First-principles data

TiTaGaN (#187)
functional: r2SCAN meta-GGA
field gradient Vzz (Ti): 0.97 ×10²¹ V/m²
field gradient's asymmetry (Ti): 0.00
quadrupole coupling size (Ti): 5.82 MHz
highest NQR line (Ti): 1.25 MHz
field gradient Vzz (Ta): 9.77 ×10²¹ V/m²
field gradient's asymmetry (Ta): 0.00

K2TlGaBr4 (#10)
functional: r²SCAN+rVV10
field gradient Vzz (Tl): -0.98 ×10²¹ V/m²
field gradient's asymmetry (Tl): 0.09
field gradient Vzz (Ga): 0.141 ×10²¹ V/m²
field gradient's asymmetry (Ga): 0.25
quadrupole coupling size (Ga): 0.583 MHz
highest NQR line (Ga): 0.294 MHz

Tl3AgBe2F8 (#164)
functional: r2SCAN meta-GGA
field gradient Vzz (Ag): -3.77 ×10²¹ V/m²
field gradient's asymmetry (Ag): 0.00
field gradient Vzz (Be): -0.166 ×10²¹ V/m²
field gradient's asymmetry (Be): 0.00
quadrupole coupling size (Be): 0.212 MHz
highest NQR line (Be): 0.106 MHz

ZrSnF6 (#67)
functional: r²SCAN+rVV10
field gradient Vzz (Zr): -4.89 ×10²¹ V/m²
field gradient's asymmetry (Zr): 0.17
quadrupole coupling size (Zr): 20.8 MHz
highest NQR line (Zr): 6.21 MHz
field gradient Vzz (Sn): -6.97 ×10²¹ V/m²
field gradient's asymmetry (Sn): 0.44

LiCdCoF6 (C2/c)
functional: r²SCAN+U
field gradient Vzz (Co): 23.9 ×10²¹ V/m²
field gradient's asymmetry (Co): 0.11
quadrupole coupling size (Co): 243 MHz
highest NQR line (Co): 52.0 MHz

Ba3CdGe2O8 (#164)
functional: r2SCAN meta-GGA
field gradient Vzz (Cd): -3.80 ×10²¹ V/m²
field gradient's asymmetry (Cd): 0.00
field gradient Vzz (Ge): -6.55 ×10²¹ V/m²
field gradient's asymmetry (Ge): 0.00
quadrupole coupling size (Ge): 31.1 MHz
highest NQR line (Ge): 5.18 MHz

C21H16Cl2O (#15)
functional: r²SCAN+rVV10
field gradient Vzz (O): -17.6 ×10²¹ V/m²
field gradient's asymmetry (O): 0.12
quadrupole coupling size (O): 10.9 MHz
highest NQR line (O): 3.26 MHz
field gradient Vzz (Cl): 34.4 ×10²¹ V/m²
field gradient's asymmetry (Cl): 0.15

Ti2MoFe5B2 (P4/mbm)
functional: r2SCAN meta-GGA
field gradient Vzz (Ti): 0.82 ×10²¹ V/m²
field gradient's asymmetry (Ti): 0.79
quadrupole coupling size (Ti): 4.92 MHz
highest NQR line (Ti): 0.985 MHz
field gradient Vzz (Mo): -3.23 ×10²¹ V/m²
field gradient's asymmetry (Mo): 0.00

Pr2Pd2Cd (#127)
functional: r2SCAN meta-GGA
field gradient Vzz (Pd): 9.24 ×10²¹ V/m²
field gradient's asymmetry (Pd): 0.46
quadrupole coupling size (Pd): 148 MHz
highest NQR line (Pd): 42.6 MHz
field gradient Vzz (Cd): 4.72 ×10²¹ V/m²
field gradient's asymmetry (Cd): 0.00

Pt9AgSn2 (#123)
functional: r2SCAN meta-GGA
field gradient Vzz (Ag): 0.87 ×10²¹ V/m²
field gradient's asymmetry (Ag): 0.00
field gradient Vzz (Sn): -0.84 ×10²¹ V/m²
field gradient's asymmetry (Sn): 0.00

Sc4Mg (#139)
functional: r2SCAN meta-GGA
field gradient Vzz (Mg): -0.43 ×10²¹ V/m²
field gradient's asymmetry (Mg): 0.00
quadrupole coupling size (Mg): 2.08 MHz
highest NQR line (Mg): 0.625 MHz

TiMnAu4 (P4/mmm)
functional: r2SCAN meta-GGA
field gradient Vzz (Ti): 1.49 ×10²¹ V/m²
field gradient's asymmetry (Ti): 0.00
quadrupole coupling size (Ti): 8.88 MHz
highest NQR line (Ti): 1.90 MHz
field gradient Vzz (Mn): -0.17 ×10²¹ V/m²
field gradient's asymmetry (Mn): 0.00